Cmcm YSi(111) on P63/mmc BN(0001), fit 2 was studied in r2SCAN+rVV10 with HSE06 band edges (remark: this method failed a lab check: a barrier's change between two metals on one substrate), where its n-SBH equals 1.85 eV and its p-SBH equals 3.67 eV.
Within r2SCAN+rVV10, a Pd(001) coating on ZrO2(−111) (baddeleyite type) (remark: this method failed a lab check: a work of adhesion's change between two substrates) is found to have an interfacial work of separation of 1.34 J/m2, a work of adhesion Wad (at most 2γ_metal) of 1.34 J/m2 and an angle of contact of 111 degrees.
the hexagonal NbN(10-11)/cubic MnSe(100) interface was studied in r2SCAN+rVV10 with HSE06 band edges (remark: this method failed a lab check: a barrier's change between two metals on one substrate), where its n-SBH equals 1.02 eV and its p-SBH equals 1.17 eV.
Within r2SCAN+rVV10, a hexagonal WC(10-10)/cubic MgS(100) junction (remark: this method failed a lab check: work of separation) is found to have an interfacial work of separation of 0.799 J/m2.
Fm-3m CsH(100) on P-3m1 HfS2(0001) was studied in r2SCAN+rVV10, where its interfacial work of separation equals 0.338 J/m2, its minimum interfacial distance equals 3.61 Å and its interface dipole barrier equals -1.99 eV.
cubic TiPtSn(100)/tetragonal BiOF(001) was studied in r2SCAN+rVV10 with HSE06 band edges, where its VBM of the film relative to the substrate equals 3.22 eV and its CBM of the film relative to the substrate equals 0.226 eV.
Within r2SCAN+rVV10, Fm-3m Au(100) on F-43m YNiBi(100) is found to have a minimum interfacial distance of 2.55 Å and an interface dipole barrier of 1.55 eV.
rhombohedral NiBr2(0001)/cubic Si(110) was studied in r2SCAN+rVV10 with HSE06 band edges, where its VBM of the film relative to the substrate equals -1.66 eV and its CBM of the film relative to the substrate equals 0.509 eV.
Within r2SCAN+rVV10, a perovskite GdScO3(001)/tetragonal AlInP2(100) [zincblende (110)] junction is found to have an interfacial work of separation of 2.10 J/m2, a minimum interfacial distance of 1.79 Å and an interface dipole barrier of -1.56 eV.
Within r2SCAN+rVV10 with HSE06 band edges, perovskite CaSnO3(100)/tetragonal NiF2(100) is found to have a VBM of the film relative to the substrate of -0.00858 eV and a CBM of the film relative to the substrate of -1.79 eV.
the Sr/a-HfSiO4 interface was studied in r2SCAN with HSE06 band edges (remark: a learned potential made the glass; doubtful), where its p-SBH equals 5.15 eV.
Pb2(SO4)F2 (C2/c, No. 15) was studied in r2SCAN+rVV10, where its magnetic moment equals 0.00 μB per atom.
Within r2SCAN+rVV10 with HSE06 band edges, hexagonal MoSe2(0001)/cubic CsPbCl3(100) is found to have a VBM of the film relative to the substrate of -0.548 eV and a CBM of the film relative to the substrate of -0.699 eV.
a ZrNCl/GeI2 heterobilayer was studied in HSE06 with r2SCAN's spin-orbit shift, where its calculated bandgap of the bottom layer equals 2.66 eV and its calculated bandgap of the top layer equals 2.88 eV.
the tetragonal V3B2(100)/cubic SrO(100) interface was studied in r2SCAN+rVV10 with HSE06 band edges (remark: this method failed a lab check: a barrier's change between two metals on one substrate), where its n-SBH equals 0.833 eV and its p-SBH equals 3.94 eV.
a hexagonal LaSeF(10-10)/cubic CsF(100) junction was studied in r2SCAN+rVV10, where its interfacial work of separation equals 0.570 J/m2, its minimum interfacial distance equals 2.44 Å and its interface dipole barrier equals 1.89 eV.
Within r2SCAN+rVV10 with HSE06 band edges, monoclinic Ga2Se3(010)/SiC(110) (F-43m) is found to have a VBM of the film relative to the substrate of 0.112 eV and a CBM of the film relative to the substrate of -0.0561 eV.
Within HSE06 with spin–orbit coupling, the In0.125Ga0.875As/In0.375Al0.625As0.9375P0.0625 heterojunction, (001) orientation, at the in-plane lattice constant of GaAs is found to have a CBM of the second layer relative to the first layer of 0.360 eV, a VBM of the first layer relative to the second layer of 0.291 eV, a calculated bandgap of the first layer of 1.09 eV and a calculated bandgap of the second layer of 1.74 eV.
Within r2SCAN+rVV10 with HSE06 band edges, a Pt(111) coating on Hf-terminated orthorhombic perovskite-structured SrHfO3(010) is found to have an n-SBH of 3.49 eV.
a trigonal SiTe2(01-11)/orthorhombic Ta3S2(010) junction was studied in r2SCAN+rVV10, where its interfacial work of separation equals 0.303 J/m2, its minimum interfacial distance equals 3.53 Å and its work function difference (film minus the substrate) equals -0.222 eV.
Within a dielectric-dependent hybrid with spin–orbit coupling, the β-Al0.25In0.25Ga1.5O3/β-Al0.25Ga1.75O3 heterojunction, (010) orientation, at the in-plane lattice constant of β-In0.25Ga1.75O3 is found to have a CBM of the second layer relative to the first layer of 0.195 eV, a calculated bandgap of the first layer of 4.90 eV and a calculated bandgap of the second layer of 5.05 eV.
Zr2Ni2Si3 (Cmcm, No. 63) was studied in r²SCAN (remark: the crystal is unstable), where its driving force (−ΔE) for reaction with solid copper equals 0.66 eV per Cu atom.
HfB2 on BAs(001) was studied in r2SCAN with HSE06 band edges (remark: this method failed a lab check: a barrier's change between two contacts on one III–V crystal; this method failed a lab check: a barrier's change between two nitrides or other such compounds on Si or Ge), where its n-SBH equals 1.22 eV and its p-SBH equals 0.536 eV.
the tetragonal TaO2(100)/tetragonal CuGaSe2(103) interface was studied in r2SCAN+rVV10 with HSE06 band edges (remark: this method failed a lab check: a barrier's change between two metals on one substrate), where its n-SBH equals 0.591 eV and its p-SBH equals 0.773 eV.
rhombohedral MgAl2Se4(0001)/fluorite-type UN2(111) was studied in r2SCAN+rVV10 with HSE06 band edges, where its VBM of the film relative to the substrate equals -0.205 eV and its CBM of the film relative to the substrate equals 0.409 eV.
Within r2SCAN+rVV10, a scheelite-type SrZnF4(001)/tetragonal BaSrTi2O6(110) [perovskite (100)] junction is found to have an interfacial work of separation of 1.45 J/m2, a minimum interfacial distance of 1.96 Å and an interface dipole barrier of 0.864 eV.
Within r²SCAN, A15 V3Si is found to have a D_calc of 5.87 g cm⁻³, an energy above the convex hull of competing phases of -38 meV per atom, an E_coh per atom of 5.18 eV/atom and a density of states at the Fermi energy of 1.21 per eV per atom. Experimentally, it has a density of 5.7 g/cm³ (A15).
a cubic TbHg(100)/rhombohedral LiNbO3(11-20) junction was studied in r2SCAN+rVV10, where its minimum interfacial distance equals 2.17 Å and its interface dipole barrier equals -0.395 eV.
Within r2SCAN+rVV10, a cubic SnTe(110)/PuBr3-type DyCl3(001) junction is found to have an interfacial work of separation of 0.169 J/m2, a minimum interfacial distance of 3.37 Å and an interface dipole barrier of 0.0746 eV.
Within r²SCAN, Ta3SiN4 (Pm-3m, No. 221) is found to have a calculated E_gap of 0.00 eV.
the rutile IrO2(100)/perovskite YCrO3(100) interface, coincidence cell 2 was studied in r2SCAN+rVV10 with HSE06 band edges (remark: this method failed a lab check: a barrier's change between two metals on one substrate), where its n-SBH equals 2.39 eV and its p-SBH equals 2.04 eV.
Ba3Lu4O9 (R32, No. 155) was studied in r²SCAN, where its magnetic moment equals 0.00 μB per atom.